When the reaction MgF(OH)(g) + e⁻ → Mg(OH)⁻(g) + F(g) is calculated with PBE0-D3(BJ)//ωB97X-D3(BJ) (remark: not checked against measurements), the thermochemical threshold energy at 0 K is 4.68 eV. We ran r2SCAN-D4/SMD//B3LYP-D4 on aqueous hydrolysis of the silicon–nitrogen bond by H2O in silicon nitride modeled as the Si(OH)3-NH2 cluster (1 further explicit water, in pure water, associative path) (remark: this method missed its lab check; the change with temperature is unreliable; ωB97M-V's Si-N barriers are far below those from measured etch rates) and found that its log10 of the Eyring rate per bond in s⁻¹ (80 °C, in pure water) is 4.4 and its log10 of the Eyring rate per bond in s⁻¹ (160 °C, in pure water) is 4.4. When the aqueous-phase reaction between CH3C(O)OOH and Si(GeH3)(SiH3)2(SiH2OH) forming CH3COOH and Si(GeH3)(SiH3)2(OSiH2OH) (undissociated species, c = 1 mol/L, pure H2O as implicit solvent only) is calculated with LC-ωPBE-D3(BJ)/SMD//B3LYP-D4 (remark: checked against only a few measurements), the Gibbs energy of reaction at 25 °C is -491.4 kJ/mol. When the junction of (001)-oriented rock-salt TaC with (111)-oriented face-centered cubic rhodium (bottom-up sequence, lattice matching 3:5 (surface cells), largest strain 2.2%, in-plane rotation of close-packed rows 14° per successive crystal) is calculated with LAK + Landauer transport (remark: the same calculation in r2SCAN missed its lab check on sharp joins of pure metals; an idealized interface), the specific resistance is 1.35 fΩ m², the mean electron reflection probability (incident from the lower TaC) is 49.7 %, the mean electron reflection probability (incident from the upper Rh) is 78.9 % and the Landauer conductance per area is 0.4779 ×10¹⁵ S/m². When a Ga atom (neighbours O at 1.81, 1.86, 1.87 and 1.89 Å; nearest metal Ga at 2.98 Å) in a-In–Ga–Zn–O with cation ratio In:Ga:Zn = 2:1:1 (pristine structure from quench run 4) is calculated with r2SCAN ΔSCF (remark: not checked against measurements; a learned potential made the glass), the core-level Ga 2p binding-energy shift (relative to its element's mean in the defect-free film) is -0.07 eV. We ran RPBE at r2SCAN's lattice on H_i-C_O in monoclinic zirconia (charge +3, at a 3-fold site of O, C1 symmetry, local vibrational mode: the highest of 5, mainly a stretch of C-H) and found that its harmonic wavenumber is 3063 cm-1. When a Zn atom (neighbours O at 1.93, 1.99, 2.01, 2.15 and 2.17 Å; nearest metal Zn at 2.76 Å; 2.98 Å from the defect) at an O vacancy holding one H (charge 0; as H on metal; the missing O was bonded to 3 Ga; nearest metals Ga at 1.8 Å, Ga at 1.9 Å, Ga at 2.3 Å, Zn at 3.1 Å and Zn at 3.2 Å) in amorphous Ga-Zn oxide (Ga:Zn = 1:1) is calculated with LAK on r2SCAN geometries (remark: a learned potential made the glass; this form is never the stable one in HSE06), the net s spin on the atom (in its PAW sphere) is 0.003 electrons, the net p spin on the atom (in its PAW sphere) is 0.003 electrons and the net d spin on the atom (in its PAW sphere) is 0.003 electrons. When the Ag + Bi system (two neutral atoms in free space) (spin-polarized (unrestricted), lowest state found) is calculated with scalar-relativistic r2SCAN, the expectation value of S² (0.4 Å apart) is 0.00, the expectation value of S² (0.45 Å apart) is 0.00, the expectation value of S² (0.5 Å apart) is 0.00, the expectation value of S² (0.6 Å apart) is 2.03, the expectation value of S² (0.7 Å apart) is 0.00 and the expectation value of S² (0.8 Å apart) is 0.00. We ran r2SCAN+rVV10 on a loss peak (mostly the antisymmetric Si-O stretch of O bonded to two Si) in the infrared difference spectrum (after less before, reacting groups only, field normal to the surface, 20 cm-1 line width) of the step O-SiHCl2* + H2O → O-SiHCl(OH)* + HCl (earlier: SiHCl3 binds at O-H and loses Cl as HCl) on a-SiO2 surface at a coverage of 4.1 OH/nm² (1.5 nm² surface cell) (remark: such values missed their lab check in r2SCAN+rVV10; one small patch, and a learned potential made the glass; the product may have lower forms) and found that its harmonic wavenumber is 1149 cm-1. We ran HSE06 (relaxed in HSE06) on Cl on O's site in amorphous Ga2O3 (mean over sites) (remark: a learned potential made the glass; not checked against measurements) and found that its transition level below conduction band (+1/-1) is 0.09 eV. We ran transition-state theory on optB88-vdW//r2SCAN+rVV10 on trimethylaluminium adsorbed on bare Co(0001) (0.84 nm² cell) (remark: not checked against measurements; a lower, reacted state exists; the adsorbed molecule has a nearly broken bond) and found that its Arrhenius activation energy of molecular desorption (250 °C) is 1.22 eV, its log10 of the rate constant of molecular desorption in s⁻¹ (150 °C) is 3.3, its log10 of the rate constant of molecular desorption in s⁻¹ (250 °C) is 6.1, its log10 of the rate constant of molecular desorption in s⁻¹ (350 °C) is 8.0 and its log10 of the rate constant of molecular desorption in s⁻¹ (450 °C) is 9.3. When Co substituting for Si at the Σ3 (112)[1-10] symmetric tilt grain boundary in fluorite CoSi2 (0.96 solute atoms per nm²) is calculated with DFT-PBEsol (remark: the functionals differ on the solute's moment), the magnetic moment of the Co solute is 0.77 μB.